Computed values

Formula  Symmetry  Theory  Density of electronic states at εF [per eV per atom]
Sc₆Pt₅Zn  #71  r²SCAN  0.57
NbRu₅Si₄  #123  r²SCAN  0.35
Ag₅ZnAl₆  #12  r²SCAN  0.32
Sc₂NbGe₂  #127  r²SCAN  0.34
Ca4Rh2Zn3  C2/m  r²SCAN  0.50
MgIn  #141  r²SCAN  0.38
Zr4P3S  R-3m  r²SCAN  0.42
Sr₆Ag₅Au  #65  r²SCAN  0.82